Calculated properties

[r2SCAN with HSE06 band edges] ScCoSm₂O₆ in P2₁/c, Sc vacancy defect: unpaired electrons (charge -2) = 1, unpaired electrons (charge -3) = 0.00
[RPA+ on HSE06's orbitals] rutile tin dioxide, Al hopping between interstitial positions, +3 charge state (remark: this method missed its lab check): migration barrier (along [0 0 1]) = 0.23 eV
[r2SCAN with HSE06 band edges] CaZnO2 in Pna21, Li on Zn's site: zero phonon line (electron capture at charge 0) = 2.69 eV, relaxation energy (electron capture at charge 0) = 0.81 eV, mean phonon energy (electron capture at charge 0) = 57 meV, lower bound on the Huang Rhys factor (electron capture at charge 0) = 14.3, classical barrier to nonradiative capture (electron capture at charge 0) = 1.09 eV, emission peak if radiative (electron capture at charge 0) = 1.88 eV
[r2SCAN+rVV10 with HSE06 band edges] Si₂Se in Cmcm, F-for-Se substitution, growth conditions most conducive to defect formation: formation energy with Fermi level in mid gap = 1.66 eV
[r2SCAN+rVV10 with HSE06 band edges] Pt2SnS6 in C2/m, S vacancy, site 4i at 0.33 0 0.9, in the growth that favours it most (remark: further charges may be stable): formation energy with Fermi level in mid gap = 2.07 eV
[r2SCAN meta-GGA] Ti2AlC MAX phase in P63/mmc, dilute Cr solute (remark: it replaces Ti; with a chemical potential of -0.66 eV for the replaced atom): heat of solution from its element = 0.85 eV
[r2SCAN meta-GGA] VNb₃O₈ in Cm: magnetic moment = 0.25 μB/atom
[r2SCAN with HSE06 band edges] MgCdO2 in R-3m, Cd vacancy: unpaired electrons (charge +2) = 0.00, unpaired electrons (charge -1) = 1, unpaired electrons (charge -2) = 0.00
[r2SCAN meta-GGA] PtYP (101̄1) surface in P6̄m2, terminated by P over Y: work function = 3.92 eV
[HSE06 hybrid DFT] Ca2MnHfO6 in P21/c, (001) surface, ending in Ca2O2 over 2 O, from the bulk band edges: ionization potential = 5.40 eV
[r2SCAN meta-GGA] paraelectric tin thiohypodiphosphate (011) surface, terminated by SnS over 2 S, from the bulk band edges: electron affinity = 3.97 eV
[r2SCAN meta-GGA] BeZn₃Se₄ (110) surface in P4̄3m, terminated by ZnBeSe₂ over Se, from the bulk band edges: ionization potential = 6.06 eV
[HSE06 hybrid DFT] Mg0.622Zn0.378Se in F-43m, random alloy: calculated band gap with spin-orbit coupling = 3.00 eV, calculated gap bowing = 0.42 eV
[HSE06 hybrid DFT] IGZO (InGaZnO₄) in P2/m, complex formed by a Si-for-Ga substitution and a Si-for-Ga substitution, modeled as an ordered alloy: net spin moment (charge +2) = 0 μB
[r2SCAN with HSE06 band edges] SnTe₃O₈ in Ia3̄, Al-for-Sn substitution, growth conditions most conducive to defect formation (remark: further charges may be stable): formation energy with Fermi level at valence band top (charge 0) = 1.79 eV, formation energy with Fermi level at valence band top (charge -1) = 2.77 eV
[r2SCAN+rVV10] CuMnTe4 in P2/m, (100) surface, ending in Te over Te and CuMn: work function = 5.13 eV
[DD-RSH-CAM] RhTe₆I₃ in R3̄c, interstitial H (remark: further charges may be stable): transition level above valence band (+1/-1) = 1.09 eV, transition level below conduction band (+1/-1) = 0.37 eV
[r2SCAN with HSE06 band edges] BaP₁₀ in Cmc2₁, interstitial H, growth conditions most conducive to defect formation: formation energy with Fermi level in mid gap = 0.77 eV
[r2SCAN meta-GGA] Hg₂Ca (0001) surface in P6/mmm, terminated by a half-occupied layer of Hg over Ca: surface energy = 0.69 J/m2
[r2SCAN+rVV10 with HSE06 band edges] thallium tellurite (Tl₂TeO₃) in P2₁/c, Pb-for-Tl substitution, 4e Wyckoff site, (x, y, z) = (0.0, 0.23, 0.39): transition level above valence band (+1/-1) = 2.67 eV, transition level below conduction band (+1/-1) = 0.43 eV
[HSE06 hybrid DFT] monoclinic zirconia in P2₁/c, complex formed by a C-for-O substitution and interstitial F (remark: C_O–F_i(0) can rearrange into a lower defect; the host may rearrange around C_O–F_i(0); C_O–F_i can rearrange into a lower defect): net spin moment (charge 0) = 1 μB
[r2SCAN meta-GGA] Sr2Rh3Ir in R-3m, (01-12) surface, ending in half a plane of RhIr over Sr: work function = 3.28 eV
[r2SCAN+rVV10 with HSE06 band edges] bismuth thiophosphate (BiPS₄) in Ibca, S on the Bi site, 8e Wyckoff site, (x, y, z) = (0, 0.25, 0.11) (remark: further charges may be stable): transition level above valence band (+1/-1) = 0.66 eV, transition level below conduction band (+1/-1) = 1.62 eV
[r2SCAN+U] NiₓZn₁₋ₓWO₄ (x = 0.375) in P2/c, random substitutional alloy: mixing energy = 0.6 meV/atom, interaction parameter = 0.014 eV per shared site, density = 7.91 g/cm³, volume above Vegard's law = 0.0 %
[RPA+ on HSE06's orbitals] TiO2, Zr migration by the vacancy mechanism, anatase, on Ti's site, paired with a vacancy of Ti, charge -4 (remark: The r2SCAN search in 96 sites also met a path whose top is at only about 2.0 eV; In earlier runs, with structures that HSE06 relaxed itself, its barrier was 2.70 eV, so r2SCAN's may not suit this or the later methods; this method missed its lab check): migration barrier (in all three dimensions) = 2.61 eV
[r2SCAN+rVV10 with HSE06 band edges] rhombohedral germanium telluride, Ti-for-Ge substitution, growth conditions most conducive to defect formation: formation energy with Fermi level in mid gap = 1.43 eV
[r2SCAN meta-GGA] EuNaAsS₄ (110) surface in Ama2, terminated by S over S and S: outer atoms move out from slab middle (S) = -0.01 Å
[r2SCAN meta-GGA] CaNiIn5 in P4/mmm, (100) surface, ending in CaNiIn2 over 3 In: work function = 3.61 eV
[r2SCAN meta-GGA] MgGe2O5 in P-1: calculated least direct gap = 3.56 eV
[r2SCAN+rVV10] AgNb2F12 in P-1: layer net moment = 1 μB per formula unit, layer thickness between outermost nuclei = 7.77 Å, layer spacing in the crystal = 8.54 Å, shortest contact between layers = 2.81 Å
[r2SCAN with HSE06 band edges] CsTa₃O₁₂Se₂ in P3̄m1, N-for-O substitution, 6i site at (0.49, 0.51, 0.82), under the growth conditions most favorable for the defect (remark: further charges may be stable): formation energy with Fermi level at valence band top (charge +2) = 0.55 eV, formation energy with Fermi level at valence band top (charge +1) = 2.97 eV, formation energy with Fermi level at valence band top (charge 0) = 4.33 eV, formation energy with Fermi level at valence band top (charge -1) = 5.89 eV
[HSE06 hybrid DFT] TiSi2-type Al₂Ru, Si-for-Al substitution: transition level above valence band (+1/0) = 0.58 eV, transition level below conduction band (+1/0) = 0.01 eV